Simulation summary

| Crystal | Symmetry | Case | Theory | Remark | Result |
|---|---|---|---|---|---|
| single gas-phase pair of neutral Cl and Y atoms | - | lowest state found, referenced to the free atoms | scalar-relativistic MP2 | not checked against measurements | interaction energy (0.2 Å apart) 11992.2 eV; interaction energy (0.35 Å apart) 3332.1 eV; interaction energy (0.4 Å apart) 2406.3 eV; interaction energy (0.45 Å apart) 1721.4 eV; interaction energy (0.5 Å apart) 1251.5 eV; interaction energy (0.6 Å apart) 717.2 eV |
| dissociation of adsorbed H2 into 2 H adatoms on Ir(111) at an acetylacetonate coverage of 3.1 nm⁻² | - | 1.61 nm² cell, acac: acetylacetonate | RPBE//rev-vdW-DF2 | the layer rearranges into a lower form than its reference; the layer has a lower arrangement that the search missed; the search may have missed a lower arrangement of the layer; no saddle, as the path falls straight to the products | energy of the proposed path's top above the separately adsorbed products 0.47 eV |
| a shorted capacitor of wurtzite AlN (0001) between Cu(001) electrodes | - | 8 cation planes thick, fcc Cu strained to fit the film, abrupt single-domain model | RPBE on r²SCAN+rVV10 geometries | the same calculation in HSE06 missed its lab check; the electrode is strained by up to 6.4% | electron barrier (interface that the polarization points away from) 3.04 eV; electron barrier (interface that the polarization points toward) 2.23 eV; hole barrier (interface that the polarization points away from) 1.27 eV; hole barrier (interface that the polarization points toward) 2.08 eV |
| amorphous SiC:H with a hydrogen content of 42 at.% (simulation cell Si40C44H60) | - | reaction Si-CH3 + H2O → Si-OH + CH4 of one molecule with one Si-CH3 bond, at one typical 1.88 Å bond of the attacked SiC4 unit, leaving-group C attached to 3 H and 1 Si, its other bonds at 106°, 108° and 120° to this one | r²SCAN+rVV10 | the glass is a bond-switching model | zero-point correction to the energy of the molecule beside the bond before it reacts (relative to the free gas and the empty glass) 0.08 eV; zero-point correction to the transition-state energy (relative to the free gas and the empty glass) -0.04 eV; zero-point correction to the reaction energy (from the free gas and the empty glass, with the by-product removed to the gas) 0.01 eV |
| cleavage of the Ge–Si bond by aqueous HF2⁻ in the GeF3-SiH3 cluster model of SiGe | - | explicit solvation by 3 further H2O, 1 mol dm⁻³ etchant, by an associative mechanism | ωB97M-V/C-PCM//B3LYP-D4 | this method missed its lab check | Gibbs energy of the reactant complex relative to the separated reactants (25 °C) 30.1 kJ/mol; Gibbs energy of the first intermediate relative to the separated reactants (adduct, 25 °C) -6.4 kJ/mol; Gibbs energy of the second transition state relative to the separated reactants (Ge-F forms and H transfer, 25 °C) 1.8 kJ/mol; Gibbs energy of the second intermediate relative to the separated reactants (adduct, 25 °C) 4.0 kJ/mol; Gibbs energy of the third transition state relative to the separated reactants (Ge-Si breaks and H transfer, 25 °C) 130.1 kJ/mol; Gibbs energy of the product complex relative to the separated reactants (25 °C) -52.8 kJ/mol |
| gas-phase dissociation Ta(NtBu)F → TaF + NtBu | - | - | ωB97M-V//ωB97X-D3(BJ) | not checked against measurements; spin-contaminated | bond dissociation energy at 0 K 5.74 eV |
| CBr3⁺ + F + 2e⁻ channel in electron ionization of gaseous CFBr3 | - | - | ωB97M-V//ωB97X-D3(BJ) | - | thermochemical threshold energy at 0 K 12.27 eV |
| 4-cation-layer rutile (P42/mnm) TiO2(110) slab in vacuum | - | uncapped, lattice free to relax in plane, pre-relaxation areas | HSE06 on r²SCAN+rVV10 geometries | not checked against measurements; these methods wrongly put other TiO2 phases below rutile | energy relative to the bulk rutile (P42/mnm) phase 137.0 meV per cation |
| H3O⁺-assisted aqueous reaction of HF with the low-k SiOCH model cluster Si(CH3)2(OH)-OSiH3 that breaks the Si–O bond | - | 3 extra explicit H2O, [preassociated etchant] = 1 M, direct route, no adduct | PBE0-D3(BJ)/SMD//B3LYP-D4 | this method missed its lab check | Gibbs energy of the reactant complex relative to the separated reactants (25 °C) 18.0 kJ/mol; Gibbs energy of the transition state relative to the separated reactants (Si-F forms, Si-O breaks and 3 H transfers, 25 °C) 86.2 kJ/mol; Gibbs energy of the product complex relative to the separated reactants (25 °C) 10.5 kJ/mol |
| gaseous Nb(OEt)5 | - | name: pentaethoxoniobium | ωB97M-V//ωB97X-D3(BJ) | - | Nb 4d share of the extra electron's orbital in the relaxed anion 78 %; O 2p share of the extra electron's orbital in the relaxed anion 12 %; share of the extra electron's orbital in the relaxed anion that lies outside the free atoms' occupied shells 5 %; root-mean-square radius of the extra electron's orbital in the relaxed anion 1.4 Å |
| bixbyite indium oxide | Ia-3 | silicon substitutional on indium, charge +1, S6 symmetry, local vibrational mode: the 2nd highest of 3 found about its light atoms, in a phonon gap | PBEsol at r²SCAN's lattice | its lab check passed, but had no case like this; further local modes may be missing; may lie within the host's longitudinal optical band | harmonic wavenumber 261 cm-1 |
| a-InZnO (In:Zn = 5:1) | - | O atom (bonded to 3 In and 1 Zn; 4.00 Å from the defect) at an O vacancy holding two H (charge +2; as one H on metal and a hydroxyl; the missing O was bonded to 3 In; nearest metals In at 2.1 Å, In at 2.1 Å, In at 2.3 Å, In at 3.4 Å and In at 3.6 Å) | LAK on r²SCAN geometries | such values missed their lab check; a learned potential made the glass; includes a lasting rearrangement of the glass | quadrupole coupling C_Q of ¹⁷O -1.77 MHz |
| gaseous TiCl3(NC4H8) | - | name: trichloro(pyrrolidino)titanium | PBE0-D3(BJ)//ωB97X-D3(BJ) | not checked against measurements | vertical ionization energy 8.92 eV; vertical electron affinity 1.49 eV; adiabatic electron affinity 2.05 eV; anion vertical detachment energy 2.50 eV |
| single gas-phase pair of neutral Be and Sc atoms | - | lowest-lying electronic state obtained | scalar-relativistic r²SCAN | - | highest occupied orbital energy (0.07 Å apart) -3.82 eV; highest occupied orbital energy (0.1 Å apart) -3.49 eV; highest occupied orbital energy (0.125 Å apart) -3.77 eV; highest occupied orbital energy (0.15 Å apart) -3.82 eV; highest occupied orbital energy (0.2 Å apart) -3.87 eV; highest occupied orbital energy (0.25 Å apart) -3.81 eV |
| rocksalt-structured ZnO with substitutional Mg at a cation fraction of 8.33% | - | fully relaxed, single Zn44Mg4O48 SQS | r²SCAN+rVV10 | the same calculation in HSE06 missed its lab check | theoretical band gap (counting any defect levels) 1.80 eV |
| a-InZnO (In:Zn = 1:3) | - | Zn atom (bonded to 4 O at 1.86 to 2.08 Å), quenched structure 4, no defects | LAK on r²SCAN geometries | such values missed their lab check; a learned potential made the glass | quadrupole coupling C_Q of ⁶⁷Zn -28.2 MHz |